With r²SCAN+D3(BJ), we obtain for V_I⁰ in Ra₂AsI in No. 166 (periodic cell with 28 atoms) a net magnetic moment of the simulation cell (spin only) of 1 μ_B and a highest spin magnetic moment among all atomic sites of 0.017 μ_B.
Calculations on V_Zn⁰ (site 6 of 6) in ordered Hg₀.₂₅Zn₀.₇₅S in No. 160 (periodic cell with 48 atoms) with LDA (remark: doubtful) yield a net magnetic moment of the simulation cell (spin only) of 0.090 μ_B.
With PBEsol, we obtain for Lu_Y in Y₂Co₃ZnGe₄ in No. 21 (1 out of 6) (remark: doubtful) a net magnetic moment of the simulation cell (spin only) of 1.581 μ_B.
Calculations on Zr substituting for Y in YHOS in P21/m (1 in 8) with r²SCAN yield a net magnetic moment of the simulation cell (spin only) of 1 μ_B and a highest spin magnetic moment among all atomic sites of 0.451 μ_B.
With PBEsol, we obtain for Hᵢ⁰ in RbTlS in No. 160 (periodic cell with 36 atoms) (remark: doubtful: the moment doesn't fit the electron count, so bands are partly filled on this k-mesh) a net magnetic moment of the simulation cell (spin only) of 0.750 μ_B and a highest spin magnetic moment among all atomic sites of 0.086 μ_B.
With HSE06, we obtain for V_Al⁰ (site 7 of 7) in ordered In₀.₁₂₅Al₀.₈₇₅P₀.₆₂₅As₀.₃₇₅ in No. 8 (periodic cell with 32 atoms) a net magnetic moment of the simulation cell (spin only) of 1 μ_B.
With PBEsol, we obtain for a neutral Cl vacancy (site 1 of 2) in Na2LiScCl6 in R3 (40-atom cell) a net magnetic moment of the simulation cell (spin only) of 1 μ_B and a highest spin magnetic moment among all atomic sites of 0.265 μ_B.
With r²SCAN+rVV10, we obtain for vanadium at the Sn position in SrSnO₃ (strontium stannate) in No. 74 (1 out of 6) a net magnetic moment of the simulation cell (spin only) of 1 μ_B and a highest spin magnetic moment among all atomic sites of 0.856 μ_B.
Calculations on a neutral Ba vacancy (site 1 of 2) in Ba3Y2MoO9 in P-3m1 (30-atom cell) with TM yield a net magnetic moment of the simulation cell (spin only) of 2 μ_B and a highest spin magnetic moment among all atomic sites of 0.303 μ_B.
With r²SCAN, we obtain for Re_Mn in MnAu₅Al in No. 123 (1 out of 4) (remark: doubtful) a net magnetic moment of the simulation cell (spin only) of 2.297 μ_B.
With r²SCAN+D3(BJ), we obtain for Zr substituting for La in Ba2LaRuO6 in P-1 (1 in 4) (remark: not the ground state) a net magnetic moment of the simulation cell (spin only) of 11 μ_B and a highest spin magnetic moment among all atomic sites of 1.723 μ_B.
Calculations on C_N (site 2 of 5) in GaAl₅N₅P in No. 8 (1 out of 15) with PBEsol (remark: doubtful) yield a net magnetic moment of the simulation cell (spin only) of 0.333 μ_B and a highest spin magnetic moment among all atomic sites of 0.045 μ_B.
With r²SCAN+rVV10, we obtain for Ga_Pb (site 1 of 3) in SrPb₃Ti₄O₁₂ in No. 38 (1 out of 6) (remark: doubtful: it relaxed to a cell whose proportions differ from the given one's by over 8%) a net magnetic moment of the simulation cell (spin only) of 1 μ_B and a highest spin magnetic moment among all atomic sites of 0.227 μ_B.
Calculations on V_Hf⁰ in HfSnO₄ in No. 119 (periodic cell with 30 atoms) with BEEF-vdW yield a net magnetic moment of the simulation cell (spin only) of 4 μ_B and a highest spin magnetic moment among all atomic sites of 0.563 μ_B.
With LDA, we obtain for Zr_Zn in stannite-type Cu₂ZnSiTe₄ (1 out of 5) (remark: doubtful) a net magnetic moment of the simulation cell (spin only) of 0.223 μ_B and a highest spin magnetic moment among all atomic sites of 0.096 μ_B.
Calculations on V_H⁰ (site 1 of 2) in CaH₄SeO₆ in No. 15 (periodic cell with 24 atoms) with r²SCAN yield a net magnetic moment of the simulation cell (spin only) of 1 μ_B.
With LDA, we obtain for V_Se⁰ (4-fold site) in a sheet of YHSe₂ (periodic cell with 32 atoms) a net magnetic moment of the simulation cell (spin only) of 0.000 μ_B and a highest spin magnetic moment among all atomic sites of 0.000 μ_B.
Calculations on Mo_Cu in cubic copper nitride (1 out of 24) with PBEsol (remark: doubtful: the moment doesn't fit the electron count, so bands are partly filled on this k-mesh) yield a net magnetic moment of the simulation cell (spin only) of 1.383 μ_B and a highest spin magnetic moment among all atomic sites of 0.595 μ_B.
Calculations on Sr_K (site 2 of 2) in K₂InBiCl₆ in No. 146 (1 out of 8) with r²SCAN yield a net magnetic moment of the simulation cell (spin only) of 1 μ_B and a highest spin magnetic moment among all atomic sites of 0.429 μ_B.
Calculations on Pd substituting for Ta in KTaO3 in Pm-3m (1 in 7) with r²SCAN yield a net magnetic moment of the simulation cell (spin only) of 1 μ_B and a highest spin magnetic moment among all atomic sites of 0.054 μ_B.
Calculations on Bi_Pb (7-fold site) in Pb₃Zr₂TiO₉ in No. 8 (1 out of 9) with AM05 (remark: doubtful: the moment doesn't fit the electron count, so bands are partly filled on this k-mesh) yield a net magnetic moment of the simulation cell (spin only) of 0.665 μ_B and a highest spin magnetic moment among all atomic sites of 0.343 μ_B.
With r²SCAN, we obtain for Sn_Al in SrGaAlS₄ in No. 125 (1 out of 4) a net magnetic moment of the simulation cell (spin only) of 1 μ_B and a highest spin magnetic moment among all atomic sites of 0.185 μ_B.
With vdW-DF2, we obtain for P substituting for O (site 7 of 7) in CsHS2O7 in P-1 (1 in 28) a net magnetic moment of the simulation cell (spin only) of 1.008 μ_B and a highest spin magnetic moment among all atomic sites of 0.401 μ_B.
With BEEF-vdW, we obtain for Pt_Cd in CdIn₂O₄ (cadmium indate) in No. 141 (1 out of 4) a net magnetic moment of the simulation cell (spin only) of 2.073 μ_B and a highest spin magnetic moment among all atomic sites of 1.351 μ_B.